LaNi4B4 (space group P42/n); r²SCAN; elastic constant C11: 295 GPa; elastic constant C12: 129 GPa; elastic constant C13: 150 GPa; elastic constant C33: 286 GPa; elastic constant C44: 84.5 GPa; elastic constant C66: 89.5 GPa
La2IrPdSi4 (space group #38); r²SCAN; free-carrier plasma energy without interband screening: 4.41 eV; minimum Drude plasma frequency over polarization directions: 2.31 eV; lowest plasmon energy: 15.50 eV; solar absorptance of an opaque sample: 45 %; VLT (10 nm film): 31 %; spectral extent of optical hyperbolicity: 0.00 eV
AgTi(SO4)2 (space group #12); r2SCAN+U; valence-band hole effective mass at an angle of 4° to the reciprocal axis c*: 35 m0; effective mass of holes in the b direction: 36 m0; hole mass 4° off the a-axis: 37 m0
La6RuAg5 (space group Cmmm); r²SCAN; average Bader volume per La atom: 24.1 Å³; average Bader volume per Ru atom: 29.6 Å³; average Bader volume per Ag atom: 29.2 Å³
Sr2Al2GeO7 (space group #4); r²SCAN; elastic constant C46: -0.2 GPa
U2O2Cl5 (space group Cmmm); r2SCAN+U; largest on-site spin moment (sphere-integrated): 1.27 Bohr magnetons
KFe4(PO4)3 (space group P21/c); r2SCAN+U shifted to the HSE06 gap; n(0): 1.69; ε∞: 2.85; RI at 589 nm: 1.71; zero-frequency electronic birefringence Δn(0): 0.014; optical anisotropy Δn (589 nm): 0.016; Abbe value: 46
Ti4AgZn5 (space group #123); r²SCAN; mean Bader charge on titanium atoms: 1.01 e; mean Bader charge on silver atoms: -0.25 e; mean Bader charge on zinc atoms: -0.76 e
CsMgAt3 (space group P63/mmc); r2SCAN+rVV10; electric field gradient Vzz at Cs: 2.49 ×10²¹ V/m²; (Vxx − Vyy)/Vzz at the Cs site: 0.00; magnitude of CQ(Cs): 0.207 MHz; highest NQR transition frequency for Cs: 0.044 MHz; electric field gradient Vzz at Mg: -0.071 ×10²¹ V/m²; (Vxx − Vyy)/Vzz at the Mg site: 0.00
KReH2Br8 (space group #2); r2SCAN+rVV10; site-resolved magnetic moment (Re): 1.38 Bohr magnetons
Y2Sc4Ni3C3 (space group C2/c); r²SCAN; minimum scandium–carbon bond distance d_min: 2.25 angstrom; minimum yttrium–carbon bond distance d_min: 2.47 angstrom; minimum scandium–nickel bond distance d_min: 2.64 angstrom
Pt6InBi (space group #123); r²SCAN; enthalpy of formation: -0.24 eV atom⁻¹